DFT results

BaSO4 in Pnma, (001) surface, 7.1 Å film
functional: r2SCAN+D3(BJ)-ATM
E_vac − E_CBM: 0.91 eV

Rh-Co compound Rh₂Co, (0001) surface slab, ~13 Å thick ({111} of the parent cubic lattice), outermost Rh replaced by Ir
functional: HSE12s
magnetic moment per atom: 1.59 μ_B/atom

MnNiSe₂ (manganese nickel selenide) in P-3m1, (10-10) surface, 12.6 Å thick
functional: PBEsol
density of states within about 0.2 eV of the Fermi energy: 0.476 states/eV per atom
spin polarisation near the Fermi level: 24.71 %
maximum local spin moment: 3.621 Bohr magnetons

InAl₂N₃ (indium aluminum nitride) in Imm2, (010) surface, 14.6 Å thick
functional: HSE06
calculated band gap: 2.67 eV